First-principles data

Formula  System  Method  Remark  Thermochemical onset at 0 K [eV]
gas-phase dissociative electron attachment e⁻ + VCp(OH) → V(OH) + Cp⁻  -  PBE0-D3(BJ)//ωB97X-D3(BJ)  not checked against measurements  2.75
gas-phase dissociative ionization e⁻ + AlCl2(hmds) → AlCl(hmds) + Cl⁺ + 2 e⁻  hmds: bis(trimethylsilyl)amido  ωB97M-V//ωB97X-D3(BJ)  not checked against measurements  18.23
gas-phase dissociative ionization e⁻ + ZnCl2(SMe2) → ZnCl(SMe2) + Cl⁺ + 2 e⁻  -  CCSD(T)//ωB97X-D3(BJ)  not checked against measurements  17.54
gas-phase dissociative electron attachment e⁻ + PH(NEt2)2 → PH(NEt2)⁻ + NEt2  -  PBE0-D3(BJ)//ωB97X-D3(BJ)  not checked against measurements  2.00
gas-phase ion-pair formation e⁻ + Si(NH2)(NMe2) → Si(NH2)⁻ + NMe2⁺ (rearranged) + e⁻  -  ωB97M-V//ωB97X-D3(BJ)  not checked against measurements; a ground state's spin is unsure  9.61
gas-phase dissociative electron attachment e⁻ + Hf(CF3)(NMe2)3 → Hf(NMe2)3⁻ + CF3  -  ωB97M-V//ωB97X-D3(BJ)  not checked against measurements  3.79
gas-phase dissociative ionization e⁻ + SbCl2(OtBu) → SbCl2⁺ + OtBu + 2 e⁻  -  CCSD(T)//ωB97X-D3(BJ)  not checked against measurements  11.54
gas-phase dissociative ionization e⁻ + SnMe3(O2CH) → SnMe3 + O2CH⁺ (rearranged) + 2 e⁻  -  CCSD(T)//ωB97X-D3(BJ)  not checked against measurements  11.87
gas-phase dissociative ionization e⁻ + Zr(OMe)4 → Zr(OMe)3 + OCH3⁺ (rearranged) + 2 e⁻  -  CCSD(T)//ωB97X-D3(BJ)  not checked against measurements  12.07
dissociative electron ionisation of an isolated TeH(NiPr2) molecule giving neutral Te(NiPr2), H⁺ and 2 outgoing electrons  -  CCSD(T)//ωB97X-D3(BJ)  not checked against measurements  16.04
the gas-phase ion-pair formation e⁻ + SbPhCl2 → SbCl2⁻ + Ph⁺ + e⁻  -  CCSD(T)//ωB97X-D3(BJ)  not checked against measurements; a ground state's spin is unsure  9.31
gas-phase ion-pair formation e⁻ + W(NMe2) → W⁻ + NMe2⁺ (rearranged) + e⁻  -  r2SCAN-D4//ωB97X-D3(BJ)  not checked against measurements  8.31
dissociative electron attachment to GaH2N(SiMe3)2 in the gas phase yielding the GaH2⁻ anion and the neutral •N(SiMe3)2 radical  hmds: bis(trimethylsilyl)amido  PBE0-D3(BJ)//ωB97X-D3(BJ)  not checked against measurements  2.85
gas-phase dissociative ionization e⁻ + Mg(iPr)2 → Mg(iPr) + iPr⁺ + 2 e⁻  -  CCSD(T)//ωB97X-D3(BJ)  not checked against measurements  9.56
gas-phase dissociative electron attachment e⁻ + Ge(OH)(iPr-amd) → Ge(iPr-amd) + OH⁻  iPr-amd: N,N'-diisopropylacetamidinato  PBE0-D3(BJ)//ωB97X-D3(BJ)  not checked against measurements  2.39
gas-phase dissociative ionization e⁻ + Cr(CO)4(PMe3) → Cr(CO)4⁺ + PMe3 + 2 e⁻  -  ωB97M-V//ωB97X-D3(BJ)  not checked against measurements; far from the other functionals; a ground state's spin is unsure  8.07
dissociative electron attachment to gas-phase Cr(C6H6)(CO)3 producing Cr(CO)3⁻ and C6H6  -  r2SCAN-D4//ωB97X-D3(BJ)  not checked against measurements; the double hybrid and the other functionals disagree; a ground state's spin is unsure  1.52
the gas-phase dissociative ionization e⁻ + TeCl(NEt2) → TeCl⁺ + NEt2 + 2 e⁻  -  PBE0-D3(BJ)//ωB97X-D3(BJ)  not checked against measurements  10.73
the gas-phase ion-pair formation e⁻ + CoCp(chd) → CoCp⁻ + chd⁺ + e⁻  chd: 1,3-cyclohexadiene  B2GP-PLYP-D3(BJ)//ωB97X-D3(BJ)  not checked against measurements; the double hybrid and the other functionals disagree; a structure keeps a stray imaginary mode  10.74
dissociative electron attachment to gas-phase YCl2(NiPr2) yielding Cl⁻ and YCl(NiPr2)  -  r2SCAN-D4//ωB97X-D3(BJ)  not checked against measurements  1.85
gas-phase dissociative electron attachment e⁻ + NbF4(NEtMe) → NbF4 + NEtMe⁻  -  ωB97M-V//ωB97X-D3(BJ)  not checked against measurements  2.41
the gas-phase dissociative electron attachment e⁻ + BH2(NiPr2) → BH2 + NiPr2⁻  -  CCSD(T)//ωB97X-D3(BJ)  not checked against measurements  4.77
gas-phase dissociative ionization e⁻ + Si(OMe)3(dmp) → Si(OMe)2(dmp)⁺ + OCH3 + 2 e⁻  dmp: 3-dimethylaminopropyl  ωB97M-V//ωB97X-D3(BJ)  not checked against measurements  8.65
gas-phase dissociative ionization e⁻ + W(NtBu)(NMe2)2 → W(NtBu)(NMe2) + NMe2⁺ (rearranged) + 2 e⁻  -  ωB97M-V//ωB97X-D3(BJ)  not checked against measurements; a ground state's spin is unsure  9.85